With HSE06+D3(BJ), we obtain for an O vacancy with added H near the interface of amorphous HfO2 on monolayer WSe2 (at a depth of 2.0 Å in amorphous HfO$_2$ from interface 1) (remark: one site in one model; the defect moves or rebonds away from this site; includes a wider rearrangement of the stack; a lower structure may be missing; the passivant doesn't stay bonded at the defect; a nearby site is lower; a lower state of another sort isn't counted; an unsure charge correction; not checked against measurements) a passivation reaction energy (negative if exothermic) exchanging atoms with H2 molecules (Fermi level at mid-gap of monolayer WSe2) of -0.34 eV. With optB88-vdW//rev-vdW-DF2, we obtain for Al(CH$_3$) on RhAl(110) with mixed Al/Rh termination (surface cell area 1.01 nm²) (remark: not checked against measurements) an average formation energy per adsorbed species at 1.0 per square nanometre, referred to solid aluminum and the gases CH$_4$ and H$_2$ of -1.03 eV, an average formation energy per adsorbed species at 2.0 per square nanometre, referred to solid aluminum and the gases CH$_4$ and H$_2$ of -1.05 eV, an average formation energy per adsorbed species at 4.0 per square nanometre, referred to solid aluminum and the gases CH$_4$ and H$_2$ of -1.05 eV, an average formation energy per adsorbed species at 5.9 per square nanometre, referred to solid aluminum and the gases CH$_4$ and H$_2$ of -0.98 eV, an average formation energy per adsorbed species at 6.9 per square nanometre, referred to solid aluminum and the gases CH$_4$ and H$_2$ of -0.85 eV and an average formation energy per adsorbed species at 7.9 per square nanometre, referred to solid aluminum and the gases CH$_4$ and H$_2$ of -0.75 eV.